{"formula": "AgCuF6", "sg": "C2", "xc": "DFT-r2SCAN", "remark": "doubtful: two programs disagree under PBEsol", "average nearest-neighbor distance around Ag (CN = 6) [Å]": 2.053}
{"formula": "Cs3Ag2I", "sg": "C2/c", "xc": "DFT-HSE06", "average nearest-neighbor distance around Ag (CN = 6) [Å]": 3.923}